{"compound": "V8Pt", "system": "film, in (101) orientation,, about 11 Å thick ({310} on the underlying cubic axes), with Ta for the outermost V", "method": "DFT-PBEsol", "calculated electronic band gap [eV]": 0.00}